{"compound": "alpha-As2Te3", "system": "temperature: 600, bands: hse06, carriers: electrons, doping: 19", "method": "r2SCAN's bands fitted to HSE06's (with spin-orbit coupling)", "E_CBM − E_VBM of the bands used (HSE06+SOC) [eV]": 0.58}
{"compound": "hexagonal InGaO3", "space_group": "P6_3/mmc", "method": "DFT-HSE06", "theoretical E_gap [eV]": 3.28, "measured": "InGaO3 (β-Ga2O3 type, C2/m): band gap = 3.3 eV (approximate)"}
{"compound": "BaPr2Se3", "space_group": "P-3m1", "system": "(10-11) surface", "method": "r2SCAN+rVV10", "specific surface energy [J m-2]": 0.83}
{"compound": "Ba4As3", "space_group": "I-43d", "method": "r2SCAN+rVV10", "heat of formation [eV per atom]": -1.32}